Calculated properties

crystal & system & method & remark & result \\
\hline
Si₀.₅Ge₀.₅(100)-(2×1) with one H on each dimer atom, after exchanging 6.5 H per nm² for Br & in-plane supercell area: 1.23 nm2 & r²SCAN+rVV10 & one random arrangement of the alloy; this method missed its lab check on level shifts & VBM of the upper half of the slab vs. vacuum -5.97 eV; lowest unoccupied eigenvalue of the upper half of the slab, aligned to the vacuum level -4.71 eV \\
amorphous In-Ga-Zn oxide (In:Ga:Zn = 2:2:1) & Ga atom (bonded to 4 O at 1.81 to 1.95 Å), defect-free, quenched sample 3 & HSE06 on r²SCAN geometries & such values missed their lab check; a learned potential made the glass & ⁷¹Ga quadrupole coupling C_Q (eQV_zz/h) 18.5 MHz \\
reaction Si3H8* → SiH3SiH2* + SiH3* on Si-terminated tetragonal MoSi2(112) precovered with 12.1 O per nm² & periodic surface cell of 1.24 square nanometres & RPBE//rev-vdW-DF2 & the layer has a lower arrangement that the search missed; the surface itself rearranges; may include a further rebuilding of the surface; a lower path, on which other bonds change too, may exist; only an estimate, as no saddle converged; it binds differently on the clean surface & change in apparent activation energy relative to the clean surface, both measured from the gas phase 0.70 eV \\
β-gallium sesquioxide & fluorine at the oxygen position neighboring lithium at the gallium position, lowest formation energy configuration for each q & r²SCAN & the supercell may bias an open shell's anisotropy; not checked against measurements & minimum principal component of the elastic dipole tensor for q = 0 (positive = expansive) -1.5 eV; median of the three elastic dipole tensor eigenvalues for the defect with charge 0 (positive when the crystal tends to expand) 1.3 eV; elastic dipole tensor, max. principal value (q = 0, > 0 for expansion) 3.0 eV \\